Simulation summary

Calculations on NaCl-type AlN with 4.17% Zn and 2.08% V substitution on the cation sublattice (zero external stress, random alloy modelled by one Al45Zn2VN48 SQS) with DFT-PBEsol (remark: the same calculation in HSE06 missed its lab check) yield a calculated VBM–CBM gap (counting any defect levels) of 0.47 eV.